Ca1 Ir2 V2 (I4/mmm) by DFT (r2SCAN) → real part of the dielectric function at 633 nm 5.5, absorptive part ε2 of the complex permittivity for 633 nm light 18